Simulation summary

GaSb, C_Ga center, charge +1, no free-carrier scattering, 1e20 defects/cm³ | PBEsol (partly with r2SCAN force constants) + T-matrix and Boltzmann transport (remark: the same calculation in r2SCAN missed its lab check on dopants that give free carriers; the host's gap nearly or wholly closes in this functional; sensitive to a small gap between the defect's levels) | average phonon-defect relaxation rate 1/τ at 0.5 THz, mass mismatch only: 0.015 ns⁻¹ | average phonon-defect relaxation rate 1/τ at 1 THz, mass mismatch only: 0.33 ns⁻¹ | average phonon-defect relaxation rate 1/τ at 1.5 THz, mass mismatch only: 4.9 ns⁻¹ | average phonon-defect relaxation rate 1/τ at 2 THz, mass mismatch only: 15 ns⁻¹ | average phonon-defect relaxation rate 1/τ at 3 THz, mass mismatch only: 2.5 ns⁻¹
the reaction Al(iPr-amd)(CH3)2* → Al(CH3)2* + iPr-amd* on Al/Ni-terminated NiAl(110), iPr-amd: N,N'-diisopropylacetamidinate | rev-vdW-DF2 (remark: this method missed its lab check) | intrinsic activation energy of the surface step, from the adsorbed reactant: 0.09 eV | Ea,app (from the gas-phase reactant): -0.73 eV
gas-phase ion-pair formation e⁻ + MoCp(allyl)(CO) → MoCp(CO)⁺ + allyl⁻ + e⁻ | ωB97M-V//ωB97X-D3(BJ) (remark: not checked against measurements; a ground state's spin is unsure) | minimum energy thermochemically required for the reaction at 0 K: 9.29 eV
polar orthorhombic (Pca21) Hf0.5Zr0.5O2 with La on 12.5% of the cation sites, Ge on 6.25% of the cation sites and compensating vacancies on 3.12% of the O sites, stress-free, one quasi-random Hf13Zr13La4Ge2O62 cell, single domain, axis 1 the long one and 3 along the polarization as counted from fluorite | DFT (PBEsol) (remark: not checked against measurements) | C44: 55 GPa | C55: 46 GPa | C66: 77 GPa
silicon (amorphous, hydrogenated, 10 at.% H, cell formula H12Si108), reaction Si-H + H2 → Si-H + H2 of one molecule with one Si-H bond, at one 1.49 Å bond picked as typical, with the attacked Si bonded to 1 H and 3 Si, and the leaving H to 1 Si | r2SCAN on r2SCAN+rVV10 geometries (remark: not checked against measurements; a learned potential made the glass; some cells of the glass have a lower form) | reactant complex energy with respect to the isolated molecule and the empty glass: 0.32 eV
an isolated pair of neutral I and Cs atoms, lowest electronic state found, the interaction energy over the bare nuclei's repulsion | scalar-relativistic r2SCAN (remark: not checked against measurements) | screening function at an interatomic distance of 0.8 Å: 0.0155 | screening function at an interatomic distance of 0.9 Å: 0.0113 | screening function at an interatomic distance of 1 Å: 0.00833 | screening function at an interatomic distance of 1.1 Å: 0.00625 | screening function at an interatomic distance of 1.2 Å: 0.00478 | screening function at an interatomic distance of 1.3 Å: 0.00369
Rh(CO)2⁺ formation from gas-phase RhBr(CO)2 (e⁻ + RhBr(CO)2 → Rh(CO)2⁺ + Br + 2e⁻) | CCSD(T)//ωB97X-D3(BJ) (remark: not checked against measurements; a ground state's spin is unsure) | minimum energy thermochemically required for the reaction at 0 K: 11.03 eV
amorphous Si3N4 film surface with NH2 and NH site densities of 4.3 and 4.3 nm⁻², respectively, reaction RuO4 → RuO4* (in which the surface's Si-N bond parts), 1.16 nm² cell | r2SCAN+rVV10 (remark: this method missed its lab check on barriers; an unconfirmed saddle; its edge-sharing tetrahedra may be unusually reactive; one patch of a glass that a learned potential made; the slab has a lower form) | transition-state level, with the zero of energy at the separated reactants: 0.40 eV
surface reaction CHNH2_ads → CNH2_ads + H_ads on single-crystal Mo(321) | r2SCAN+rVV10//rev-vdW-DF2 (remark: not checked against measurements) | reaction energy at infinite separation of the adsorbed species: -0.88 eV
zinc-blende GaAs in F-43m, interstitial W | DD-RSH-CAM (remark: a lower state may be missing; this method missed its lab check) | lowest charge state that is stable: 0.00 e
3C-SiC in F-43m, V_C–V_C center, 3C polytype, charge +1, spin 1/2, about Cs symmetry, nucleus: Si with 3 C at 1.87 to 1.91 Å and 1 Si at 2.63 Å, with the most spin, mean of 2 alike | PBEsol on HSE06 geometries | net spin within the atom's Voronoi cell: 0.169 electrons
gas-phase reaction Mo(SiH3)F5 → MoF5 + SiH3 | a collision-limit estimate on r2SCAN-D4//PBE0-D3(BJ) (remark: not checked against measurements) | upper-limit estimate of log10(k∞ / s⁻¹) at T = 200 °C: 7.2 | upper-limit estimate of log10(k∞ / s⁻¹) at T = 300 °C: 9.2 | upper-limit estimate of log10(k∞ / s⁻¹) at T = 400 °C: 10.5